DFT results

With DFT-PBEsol, we obtain for G-phase MnAl12 (ε_[111] = -0.75%, uniaxial) a density of electronic states g(E) within roughly 0.4 eV on either side of the Fermi level of 0.295 states/eV per atom, an energy relative to the unstrained structure of 0.497 meV/atom and an applied uniaxial stress (σ > 0 for tension) of -1.336 GPa. Calculations on Sr8AuN4 (space group No. 166) with DFT-PBEsol yield a density of electronic states g(E) within roughly 0.4 eV on either side of the Fermi level of 0.273 states/eV per atom. Calculations on Si7C6Ge (space group No. 160) (at 2 gigapascals) with GFN1-xTB (tight binding) yield a density of electronic states g(E) within roughly 0.4 eV on either side of the Fermi level of 0.228 states/eV per atom. Calculations on Co7Ni5 (space group Pmm2) with DFT-r2SCAN yield a density of electronic states g(E) within roughly 0.4 eV on either side of the Fermi level of 0.960 states/eV per atom, a spin polarization around the Fermi energy of -73.71 % and a maximum spin magnetic moment on a single atom of 1.901 μ_B. Calculations on In3B3N4P2 (space group No. 38) (at 5 gigapascals) with rev-vdW-DF2 (remark: doubtful) yield a density of electronic states g(E) within roughly 0.4 eV on either side of the Fermi level of 0.215 states/eV per atom. With r²SCAN+SOC, we obtain for NbTa5Mo6 (space group No. 71) a density of electronic states g(E) within roughly 0.4 eV on either side of the Fermi level of 0.726 states/eV per atom. With HSE06+D3(BJ), we obtain for Hf2Sn3Te10 (space group P-3m1) (-1% biaxial strain in the (0001) plane) a density of electronic states g(E) within roughly 0.4 eV on either side of the Fermi level of 0.191 states/eV per atom. Calculations on HfZrTa4Mo2C6 (space group Pm) with DFT-r2SCAN yield a density of electronic states g(E) within roughly 0.4 eV on either side of the Fermi level of 0.260 states/eV per atom. Calculations on HfScIr2 (space group No. 131) with DFT-r2SCAN (remark: doubtful: the cells may differ in a second way, such as a distortion that only some of them made, so their differences needn't come from the stated change) yield a density of electronic states g(E) within roughly 0.4 eV on either side of the Fermi level of 0.664 states/eV per atom. With mBEEF, we obtain for Sc2CrCu9 (space group No. 123) (keeping the Sc2CrNi9 lattice) a density of electronic states g(E) within roughly 0.4 eV on either side of the Fermi level of 0.545 states/eV per atom, a spin polarization around the Fermi energy of -3.03 % and a maximum spin magnetic moment on a single atom of 3.680 μ_B. Calculations on Ba3Bi2O7 (space group No. 139) (+3% (001) biaxial strain, out-of-plane dimension fixed) with SCAN+rVV10 yield a density of electronic states g(E) within roughly 0.4 eV on either side of the Fermi level of 0.149 states/eV per atom. Calculations on NiPdIn2 (space group No. 47) (Pmmm configuration) with DFT-PBEsol yield a density of electronic states g(E) within roughly 0.4 eV on either side of the Fermi level of 0.424 states/eV per atom. With DFT-r2SCAN, we obtain for HgSnAs2 (space group Pmn21) (remark: doubtful) a density of electronic states g(E) within roughly 0.4 eV on either side of the Fermi level of 0.108 states/eV per atom. With DFT-r2SCAN, we obtain for Co10NiPtAl4 (space group No. 44) (ε_[100] = -1.5%, uniaxial) (remark: doubtful: the cells may be in different spin or electronic states, so their differences needn't come from the stated change) a density of electronic states g(E) within roughly 0.4 eV on either side of the Fermi level of 0.919 states/eV per atom, a spin polarization around the Fermi energy of -67.68 % and a maximum spin magnetic moment on a single atom of 1.625 μ_B. Calculations on HfZrN2 (space group No. 12) (under biaxial strain of +0.5% in the (001) plane) with DFT-PBEsol yield a density of electronic states g(E) within roughly 0.4 eV on either side of the Fermi level of 0.311 states/eV per atom, an energy relative to the unstrained structure of 0.824 meV/atom and a mean in-plane normal stress in the tension-positive convention of 2.486 GPa. With DFT-r2SCAN, we obtain for TaNb2Mo2W6 (space group No. 8) (under biaxial strain of -2% in the (100) plane) a density of electronic states g(E) within roughly 0.4 eV on either side of the Fermi level of 0.420 states/eV per atom, an energy relative to the unstrained structure of 20.19 meV/atom and a mean in-plane normal stress in the tension-positive convention of -10.12 GPa. With DFT-PBEsol, we obtain for Fe2Ni3Ge (space group No. 164) (at 4.5 gigapascals) a density of electronic states g(E) within roughly 0.4 eV on either side of the Fermi level of 0.852 states/eV per atom, a spin polarization around the Fermi energy of -35.41 % and a maximum spin magnetic moment on a single atom of 2.632 μ_B. Calculations on Ti8FeCo3In4 (space group No. 1) (at 4 gigapascals) with DFT-r2SCAN yield a density of electronic states g(E) within roughly 0.4 eV on either side of the Fermi level of 0.810 states/eV per atom. Calculations on ZrNb2VN4 (space group P2/m) (spins alternating (100) planes) with DFT-PBEsol yield a density of electronic states g(E) within roughly 0.4 eV on either side of the Fermi level of 0.548 states/eV per atom and a maximum spin magnetic moment on a single atom of 0.585 μ_B. Calculations on Ru6In5Sn (space group Cmmm) (+2% biaxial strain in the (001) plane, other dimensions held) with DFT-r2SCAN yield a density of electronic states g(E) within roughly 0.4 eV on either side of the Fermi level of 0.975 states/eV per atom, an energy relative to the unstrained structure of 15.59 meV/atom and a mean in-plane normal stress in the tension-positive convention of 7.391 GPa. With DFT-r2SCAN, we obtain for AgAu7CuSn2 (space group Cm) (-2.25% uniaxial strain along [100]) a density of electronic states g(E) within roughly 0.4 eV on either side of the Fermi level of 0.299 states/eV per atom, an energy relative to the unstrained structure of 0.959 meV/atom and an applied uniaxial stress (σ > 0 for tension) of -0.765 GPa. Calculations on TiVO4 (space group No. 26) (under biaxial strain of +0.75% in the (001) plane) with BLYP yield a density of electronic states g(E) within roughly 0.4 eV on either side of the Fermi level of 0.212 states/eV per atom, a spin polarization around the Fermi energy of 77.32 % and a maximum spin magnetic moment on a single atom of 0.981 μ_B. Calculations on La2Pt8P (space group No. 38) (uniaxial ε_[100] = +2.4%, ε⊥ = 0) with DFT-r2SCAN yield a density of electronic states g(E) within roughly 0.4 eV on either side of the Fermi level of 0.445 states/eV per atom, an energy relative to the unstrained structure of 8.955 meV/atom and an applied uniaxial stress (σ > 0 for tension) of 6.231 GPa. Calculations on CoPd4In3 (space group No. 10) with DFT-PBEsol yield a density of electronic states g(E) within roughly 0.4 eV on either side of the Fermi level of 0.634 states/eV per atom and a maximum spin magnetic moment on a single atom of 1.229 μ_B. With r²SCAN-L, we obtain for TaPd12 (space group No. 204) a density of electronic states g(E) within roughly 0.4 eV on either side of the Fermi level of 1.197 states/eV per atom. With mBEEF, we obtain for Zr4MoN3 (space group P63/mmc) a density of electronic states g(E) within roughly 0.4 eV on either side of the Fermi level of 0.526 states/eV per atom. Calculations on Ni3Ti-type TiPt3 (under biaxial strain of -2% in the (0001) plane) with DFT-PBEsol (remark: doubtful: the average over energy may be far from the value at the Fermi level itself, and can even change the other way) yield a density of electronic states g(E) within roughly 0.4 eV on either side of the Fermi level of 0.553 states/eV per atom. Calculations on Y7Ni2TeSe (space group No. 44) (ε_[001] = -1%, uniaxial) with DFT-PBEsol (remark: doubtful: the average over energy may be far from the value at the Fermi level itself, and can even change the other way) yield a density of electronic states g(E) within roughly 0.4 eV on either side of the Fermi level of 0.923 states/eV per atom. Calculations on Fe2Ru9Cu (space group No. 123) (under biaxial strain of +1.5% in the (001) plane) with DFT-PBEsol yield a density of electronic states g(E) within roughly 0.4 eV on either side of the Fermi level of 1.191 states/eV per atom, a spin polarization around the Fermi energy of -3.52 %, a maximum spin magnetic moment on a single atom of 1.223 μ_B, an energy relative to the unstrained structure of 7.112 meV/atom and a mean in-plane normal stress in the tension-positive convention of 6.055 GPa. With BEEF-vdW, we obtain for La2Cu2O5 (space group Pbam) (-2.4% biaxial strain in the (001) plane) a density of electronic states g(E) within roughly 0.4 eV on either side of the Fermi level of 0.244 states/eV per atom. Calculations on Au8Ag3 (space group No. 12) with r²SCAN+SOC yield a density of electronic states g(E) within roughly 0.4 eV on either side of the Fermi level of 0.266 states/eV per atom. With AM05, we obtain for FeCN2 (space group P-6m2) a density of electronic states g(E) within roughly 0.4 eV on either side of the Fermi level of 0.490 states/eV per atom and a maximum spin magnetic moment on a single atom of 3.276 μ_B.